formula & symmetry & case & method & remark & result \\
\hline
tetragonal GeMgSb$_{2}$ & I-42d & Al on the Ge site & a hydrogen-like model (on r2SCAN+rVV10's band mass) & a hydrogen-like estimate & trap depth of the deepest defect level, relative to the nearest band edge 0.02 eV; Al acceptor level above the valence band maximum 0.02 eV \\
tetragonal Ag$_{2}$Br$_{4}$Mg & I-42m & Se on the Br site & r2SCAN+rVV10, against HSE06's band edges & - & trap depth of the deepest defect level, relative to the nearest band edge 1.54 eV; depth of the impurity acceptor level above the top of the valence band 1.95 eV \\
monoclinic Cu$_{2}$S$_{3}$Si & Cc & P on the S site & r2SCAN, against HSE06's band edges & - & trap depth of the deepest defect level, relative to the nearest band edge 1.15 eV; depth of the impurity acceptor level above the top of the valence band 1.15 eV \\
monoclinic Cu$_{2}$HgIn$_{2}$S$_{5}$ & Cm & Au on the Hg site & r2SCAN, against HSE06's band edges & - & trap depth of the deepest defect level, relative to the nearest band edge 0.30 eV; acceptor CTL w.r.t. VBM 0.45 eV; classical energy barrier to non-radiative capture at the defect 0.40 eV; E$_{peak}$ of the acceptor emission 0.36 eV \\
monoclinic Bi$_{2}$Se$_{3}$ (dibismuth triselenide) & C2/m & interstitial Ga & r2SCAN+rVV10, against HSE06's band edges & - & trap depth of the deepest defect level, relative to the nearest band edge 0.20 eV \\
tetragonal lanthanum orthovanadate & I4$_{1}$/amd & K on the La site & r2SCAN, against HSE06's band edges & - & trap depth of the deepest defect level, relative to the nearest band edge 1.35 eV; defect-related photoluminescence (PL) peak energy 2.63 eV; classical energy barrier to non-radiative capture at the defect 2.84 eV \\
BiS2 & C2/m & Pb on Bi's site & r2SCAN+rVV10, against HSE06's band edges & - & trap depth of the deepest defect level, relative to the nearest band edge 0.15 eV; donor level below the CBM 1.55 eV; depth of the impurity acceptor level above the top of the valence band 0.15 eV \\
tetragonal Be$_{2}$CuGaTe$_{4}$ & I-42m & Zn on the Ga site & r2SCAN, against HSE06's band edges & - & trap depth of the deepest defect level, relative to the nearest band edge 0.04 eV; depth of the impurity acceptor level above the top of the valence band 0.04 eV \\